Calculated properties

When Li3SbS3 (lithium thioantimonite) (No. 148) (biaxially strained by +2% in the (0001) plane, cell otherwise fixed) is calculated with DFT-LDA, the harmonic mean of the directional hole effective masses is 0.917 m_0.
When indium aluminum antimonide (InAlSb2) (No. 160) (under biaxial strain of -2% in the (0001) plane) is calculated with DFT-LDA (remark: doubtful: the gap is so narrow that the bands may be inverted), the harmonic mean of the directional hole effective masses is 0.054 m_0.
Experiment gives unstrained ZnS (wurtzite, P63mc) a hole mass of 0.6 m_e. When ZnS (zinc sulfide) (No. 156) (under biaxial strain of -2.4% in the (11-20) plane) is calculated with r2SCAN meta-GGA, the harmonic mean of the directional hole effective masses is 0.443 m_0, the strain energy per atom is 10.52 meV per atom and the avg. in-plane stress (+ = tension) is -3.457 GPa.
When CH3F2NOS (P-1) (at 0.5 GPa) is calculated with DFT-LDA (remark: doubtful), the harmonic mean of the directional hole effective masses is 5.546 m_0.
We ran GGA-PBEsol on Nb2Co2GaBi (I-42d) and found that its harmonic mean of the directional hole effective masses is 0.684 m_0, its isotropic shear modulus μ (Hill approximation) is 81.15 GPa, its aggregate Young's modulus Y (VRH) is 209.5 GPa, its C11 is 297.9 GPa and its C12 is 103.7 GPa.
We ran r²SCAN+rVV10 on C7H7NO2Se4 (P21/c) and found that its harmonic mean of the directional hole effective masses is 2.601 m_0.
When MgCdC2N4 (No. 166) (lattice parameters set to MgZnC2N4 values) is calculated with WC, the harmonic mean of the directional hole effective masses is 1.065 m_0.
We ran r²SCAN+D3(BJ) on C8H8N18O8 (No. 2) (under biaxial strain of -1% in the (001) plane) and found that its harmonic mean of the directional hole effective masses is 4.997 m_0, its strain energy per atom is 0.261 meV per atom and its avg. in-plane stress (+ = tension) is -0.382 GPa.